Calculated properties

Q: What does r²SCAN+rVV10 give for the initially bare bixbyite Y2O3(111) surface after replacement of 6.2 O/nm² with Br (2 Br per O replaced) (cell area 1.94 nm²) (remark: a rebuilt layer, which a real surface needn't reach; from a provisional projection)?
A: The mean ICOHP for Br-Y pairs where the added Br binds to 3 Y is -2.41 eV and the avg. Br-Y bond order from ICOBI, added Br on 3 Y is 0.39.